monoclinic ZrO2(010) between TiN(001) electrodes, Zr atom (bonded to 5 O at 1.95 to 2.23 Å and 1 N at 2.20 Å; 2.3 Å into the monoclinic ZrO2(010) from the electrode's outer plane) in a stack
functional: r2SCAN ΔSCF
remark: atoms' shifts narrowly missed their lab check; one small model of the interface; the stack has a lower, rebuilt form; the stack's own moments are left out; a final state screened by an electron from the metal, up to 1 eV under the poorly screened one; the oxide's binding energies are probably too high
difference of the Zr 3d binding energy from that of gaseous ZrF4 (the solid's counted from the Fermi level, and the gas's from the vacuum level): -9.72 eV

the reaction CH2NH2* → CH2NH* + H* on Co(0001)
functional: RPBE//rev-vdW-DF2
activation barrier from the adsorbed reactant: 1.07 eV

acetylacetone (enol) adsorbed on hydroxylated wurtzite ZnO(10-10), with 3.0 terminal OH, 3.0 bridging OH and 3.0 H2O per nm², coverage 0.75 per nm², reacted: split into C5H7O2 (on Zn) and H (on O), 1 O-H bond opened
functional: HSE06-D3//r2SCAN+rVV10
remark: not checked against measurements; other products may be lower
reactive adsorption energy from the gas (negative if exothermic): -0.65 eV

monoclinic HfO2 (P21/c), Bi on Hf's site, charge -1
functional: r2SCAN meta-GGA
remark: such values missed their lab check
initial-state O 1s binding-energy shift from the perfect crystal (one atom 2.2 Å from the defect's centre, the lower in value of 2 sorts there): -0.33 eV
initial-state O 1s binding-energy shift from the perfect crystal (one atom 2.2 Å from the defect's centre, the higher in value of 2 sorts there): -0.17 eV
initial-state O 1s binding-energy shift from the perfect crystal (one atom 2.3 Å from the defect's centre): -0.22 eV
initial-state O 1s binding-energy shift from the perfect crystal (mean over 2 atoms 2.4 Å from the defect's centre, the lower in value of 2 sorts there): -0.41 eV
initial-state O 1s binding-energy shift from the perfect crystal (one atom 2.4 Å from the defect's centre, the higher in value of 2 sorts there): -0.28 eV
initial-state O 1s binding-energy shift from the perfect crystal (one atom 2.5 Å from the defect's centre): -0.47 eV